DFT (r2SCAN) predicts that Zn₂SbBr [No. 122] has a conduction-band effective mass of 0.13 m_e.

DFT (PBEsol) predicts that ScCdAsSe [No. 160] has a conduction-band effective mass of 0.19 m_e.

hybrid DFT (HSE06) gives cubic antiperovskite Sr₃SiO (remark: doubtful: the gap is so narrow that the bands may be inverted) a conduction-band effective mass of 0.06 m_e.

DFT (r2SCAN) gives CsLuGaF7 [Amm2] a conduction-band effective mass of 0.62 m_e.